Q: What does rev-vdW-DF2 give for CH2CHCHCH2* on Rh(100)?
A: The shortest C–Rh bond length between adsorbate and surface is 2.11 Å and the longest intra-adsorbate C-C bond length is 1.45 Å.